DFT results

Task: estimate the r2SCAN molecular dynamics result for the recoil ejection of SiF3 from the surface of H-terminated Si(111) (one H per surface Si) after addition of 5.2 HF per nm² (COM kick to SiF3 along the outward normal, E_recoil = 6.271 eV, 1 Si-Si bond to slab, group's Si at depth 1.13 Å from topmost atom, A_cell = 1.15 nm², T = 0 K, one run).
Answer: largest substrate-atom displacement u_max at the instant the emitted SiF3(SiH2) gets clear 1.08 Å